Simulation summary

Task: estimate the LDA result for half-Heusler TiPtGe (space group F-43m).
Answer: formation energy -0.91 eV per atom